Simulation summary

TPSSh gives a nitrogen dopant on an oxygen site (NO) (next to 1 Lu and 2 Ta) in lutetium orthotantalate in C2/m (substitution level 1/24) a calculated electronic gap between occupied and empty levels of 1.886 eV, a net μ_spin per cell of 1 μ_B and a largest atomic spin magnetic moment of 0.528 μ_B.
DFT (LDA) gives a neutral missing palladium atom (VPd) (site 2 of 2) in Sc-Pd-Zn compound Sc₅Pd₄Zn in P4/mmm (periodic cell with 40 atoms) a N(E) within ~0.4 eV of EF of 0.827 states/eV per atom.